When H at an interstitial site paired with Nb replacing Zr in monoclinic zirconium(IV) oxide (charge +1, spin 1/2, about C1 symmetry, nucleus: Zr with 7 O at 2.05 to 2.26 Å, 3.41 Å from the atom with the most spin) is calculated with r2SCAN on HSE06 geometries (remark: not checked against measurements), the e²qQ/h (⁹¹Zr) is -25.0 MHz.